Simulation summary

* pristine monoclinic HfO$_2$(001), surface Hf atom (bonded to 4 O, and to Br of the adsorbate; 0.8 Å below the adsorbate-free surface's top heavy atom) beside reacted HBr (split into Br (on Hf) and H (on O)), coverage 0.95 per nm²: r2SCAN on r2SCAN+rVV10 geometries (remark: the surface is metastable, as it has a lower form; other products may be lower) ground-state QTAIM charge of Hf 2.49 e, final-state partial charge on Hf from Bader analysis, including the charge of the core hole 2.59 e